DFT results

Task: estimate the rev-vdW-DF2 result for EtCOOH adsorbed on Ru(0001), with a quarter layer of O in hcp hollows (2×2) (coverage 0.99 per nm², intact) (remark: not checked against measurements).
Answer: adsorption energy (negative if bound) -1.26 eV

Q: What does DFT (r2SCAN) give for Al at the coincidence interface of Ru(0001) with β-Si3N4(0001) (substitutional at the Ru site under greatest compression, 1.58 nm² per solute, 25:3 supercell matching, rotation 30°, in-plane strain in Si3N4 of 2.6% and 2.6%) (remark: not checked against measurements; an idealized interface, with no sites tried inside the Si3N4)?
A: The segregation energy from a substitutional site in bulk Ru (negative if bound) is -0.35 eV.

Task: estimate the PBE0-D3(BJ) result for gaseous [Mg(vinyl)2]2.
Answer: dipole moment 2.36 D, HOMO energy -6.74 eV, calculated HOMO-LUMO gap 5.02 eV, zero-point energy 434.0 kJ/mol, standard entropy at 298 K 524 J/(mol K) and harmonic wavenumber of the strongest infrared band 569 cm-1

Q: What does RPBE//r2SCAN+rVV10 give for the reaction N-MoCl4* + NH3 → N-MoCl3(NH2)* + HCl (co-reactant's ligand exchange; following N-H* + MoCl5 → N-MoCl4* + HCl; the grafted Mo is bonded to one N of the surface; one surface proton has also moved) on β-Si3N4(0001) with 6.0 NH2 and 6.0 NH per nm² (1.50 nm² cell) (remark: not checked against measurements; other bonds change too)?
A: The reaction energy (from the separated reactants to the separated products) is 0.63 eV, the reaction energy (from the separated reactants to the adsorbed products, before desorption) is 0.44 eV and the desorption energy of the gaseous product is 0.19 eV.

Task: estimate the ωB97M-V//ωB97X-D3(BJ) result for the reaction NCl2(g) → NCl(g) + Cl(g) (remark: not checked against measurements).
Answer: bond dissociation energy at 0 K 1.96 eV

Task: estimate the ωB97M-V/C-PCM//B3LYP-D4 result for Si–N bond cleavage in the silicon nitride cluster model Si(OH)3-NH2 by F⁻ with NH4⁺ in aqueous solution (explicit solvation by 3 extra waters, 1 molar etchant in preassociated form, associative channel) (remark: this method missed its lab check; ωB97M-V's Si-N barriers are far below those from measured etch rates).
Answer: Gibbs energy barrier at 25 °C (largest rise from the reactants or any minimum reached first) 50.5 kJ/mol and log10 of the Eyring rate per bond in s⁻¹ (25 °C, 1 mol/L of preassociated etchant) 3.9

Q: What does r2SCAN+rVV10 give for SiMe3(NMe2) adsorbed on amorphous SiO2 with 4.1 OH per nm² (coverage 0.69 × 10¹⁴ cm⁻², molecular state) (remark: this method missed its lab check; one small patch, and a learned potential made the glass; the surface is metastable, as it has a lower form)?
A: The adsorption energy (negative if bound) is -1.08 eV.

Task: estimate the DFT (r2SCAN) result for B solute atom at the Σ3 (111) symmetric tilt grain boundary about [1-10] in fcc Ir (Ir substitutional site, 0.8 Å off the boundary plane, 1 solute/0.77 nm²) (remark: this method missed its lab check; the solute relaxes over 1 Å off that site).
Answer: segregation energy from an interstitial site in bulk Ir (negative if bound) 0.50 eV

Task: estimate the ωB97M-V//ωB97X-D3(BJ) result for the reaction CFI3(g) + e⁻ → CFI2⁺(g) + I(g) + 2e⁻.
Answer: thermochemical threshold energy at 0 K 9.43 eV

Task: estimate the transition-state theory on HSE06-D3(BJ)//r2SCAN+rVV10 result for tricarbonyl(cycloheptatriene)molybdenum adsorbed on a full inhibitor layer of butylphosphonic acid (bound by BuPO3H2 + OH* → PC4H10O3* + H2O; 5.4 per nm²), less one molecule per cell, on amorphous Al2O3 with 7.2 OH per nm² (1.11 nm² cell, gas at 10 Pa) (remark: not checked against measurements; one patch of a glass that a learned potential made; the reference layer relaxed to a lower form; the slab has a lower form; with estimated vibrations).
Answer: log10 of the equilibrium fractional coverage by the intact molecule, ignoring reactions (250 °C) -7.7

Task: estimate the LAK on r2SCAN geometries result for an O atom (bonded to 3 Ga; to 2 Ga and 1 Zn without the defect; 3.73 Å from the defect) at an O vacancy holding one H (charge +1; as H on metal; the missing O was bonded to 3 Ga; nearest metals Ga at 1.9 Å, Ga at 2.3 Å, Ga at 2.3 Å, Zn at 2.5 Å and Ga at 3.4 Å) in amorphous indium gallium zinc oxide with an atomic ratio of In:Ga:Zn = 1:2:1 (remark: such values missed their lab check; a learned potential made the glass; the sign means little, as η is near 1).
Answer: quadrupole coupling C_Q of ¹⁷O -3.42 MHz

Q: What does r2SCAN+rVV10 give for the reaction Mo(CO)6 → Mo(CO)5* + CO* at a full inhibitor layer of trichloro(propyl)silane (bound by Si(nPr)Cl3 → SiC3H7* + 3 Cl*; 1.3 per nm²), less one molecule per cell, on clean W(110) (surface cell area 1.48 nm²) (remark: not checked against measurements)?
A: The reaction energy (from the separated reactants to the adsorbed products) is -6.02 eV.

Q: What does PBE0-D3(BJ)//ωB97X-D3(BJ) give for the reactant complex (RC) for the ligand-exchange reaction IrF6 + Zn(C2H5)2 → Ir(C2H5)F5 + Zn(C2H5)F in the gas phase (quartet electronic state) (remark: not checked against measurements; strong spin-orbit coupling is left out)?
A: The enthalpy at 298 K relative to the separated reactants is -208.7 kJ/mol.

Task: estimate the RPBE//rev-vdW-DF2 result for the decomposition of surface-bound Ti(CH3)2 to surface-bound Ti(CH3) and CH3 on aluminum-terminated Al3Ti(110).
Answer: activation barrier from the adsorbed reactant 0.95 eV

Q: What does r2SCAN+rVV10 give for InCl3 on clean β-Ga2O3(010) (coverage 0.73 × 10¹⁴ cm⁻², molecular state) (remark: not checked against measurements; partly dissociated, with a bond stretched by over 18%; counts from the monomer, though the vapour can be largely dimers; the surface is metastable, as it has a lower form; a bond of the surface opens)?
A: The adsorption energy (negative if bound) is -3.86 eV.

Task: estimate the LAK on r2SCAN geometries result for an O atom (bonded to 2 In and 1 Zn; to 2 In and 1 Ga without the defect; 2.59 Å from the defect) at an O vacancy holding one H (charge -1; as H on metal; the missing O was bonded to 2 In and 1 Ga; nearest metals Zn at 1.7 Å, In at 2.0 Å, In at 2.5 Å, Zn at 3.0 Å and Ga at 3.5 Å) in a-InGaZnO4 (cooling rate 270 K/ps) (remark: such values missed their lab check; a learned potential made the glass; it may ionize in a larger cell; metals trap two of the electrons, and in HSE06 such forms are almost never as stable as charge +1; the sign means little, as η is near 1).
Answer: quadrupole coupling C_Q of ¹⁷O -2.09 MHz